Calculated properties

When SnSiC2 (I-42d) is calculated with r2SCAN+rVV10, the calculated widest gap near the Fermi level is 1.564 eV and the calculated gap between filled and empty levels is 1.564 eV.
When the (10-10) surface plane of platinum chromium antimonide PtCrSb2 (P-3m1) (thickness t = 10.7 Å) is calculated with DFT (PBEsol), the mean distance to the nearest neighbour is 2.694 Å, the distance between the film's outermost nuclei is 9.347 Å and the shortest distance between two atoms is 2.661 Å.